Simulation summary

pristine TiN(100) compared to amorphous Si₃N₄ bearing NH₂ (4.3 nm⁻²) and NH (4.3 nm⁻²), initial uptake of ZrCl4 after the inhibitor butanethiol (100 Pa; a full layer wherever it stays), 10 Pa precursor partial pressure | transition-state theory on r²SCAN+rVV10 (no better than guessing on published processes) (remark: this method missed its lab check on sticking probabilities; first steps on ideal surfaces, not a film's selectivity; one patch of a glass that a learned potential made; the limits are for a further step that takes 1 s or no time; the slab has a lower form; this approach missed its lab check on selectivity; uptake on Si3N4 may be too high; uptake on TiN(100) is rough) | lower end of the estimated range of log10 of the TiN(100) versus Si₃N₄ uptake-rate ratio at 150 °C -36.0 | lower end of the estimated range of log10 of the TiN(100) versus Si₃N₄ uptake-rate ratio at 250 °C -29.9 | lower end of the estimated range of log10 of the TiN(100) versus Si₃N₄ uptake-rate ratio at 350 °C -25.7 | log10 of the TiN(100)/Si₃N₄ uptake rate ratio, upper limit, at 150 °C -33.3 | log10 of the TiN(100)/Si₃N₄ uptake rate ratio, upper limit, at 250 °C -27.8 | log10 of the TiN(100)/Si₃N₄ uptake rate ratio, upper limit, at 350 °C -23.9
monoclinic HfO₂, Zr_Hf–V_O, O site with 4 Hf ligands, mean bond length 2.20 Å, net spin moment 0 μB when the charge is 0 and 1 μB when it is -1 | r²SCAN + one-dimensional multiphonon theory with HSE06 coupling (remark: such values missed their lab check badly, and real capture can be far faster) | direct multiphonon electron capture cross-section at 300 K, charge state 0 2.1e-15 cm²
a-In-Zn-O (cation ratio In:Zn = 1:2), O atom (bonded to 4 Zn; 3.73 Å from the defect) at an O vacancy (charge 0; the missing O was bonded to 1 In and 3 Zn; nearest metals In at 1.3 Å, Zn at 1.7 Å, Zn at 2.4 Å, Zn at 2.6 Å and Zn at 3.5 Å) | r2SCAN (remark: not checked against measurements; a learned potential made the glass; with the core hole its sign may differ) | ΔEB(O 1s, initial state) with respect to the pristine-film O average 0.41 eV | defect-induced initial-state shift in the O 1s binding energy of the same atom -0.02 eV
Si(110), with one H on each top Si atom, recoil ejection of H from the surface, kick along the outward normal to the H atom, which has 1 H-Si bond to the surface and is outermost, 1.25 nm² cell at 0 K | r²SCAN molecular dynamics (remark: this method missed its lab check on differences between elements' cohesive energies) | min. recoil energy required for ejection 3.69 eV | Eth(recoil)/E_removal(frozen atoms) 1.06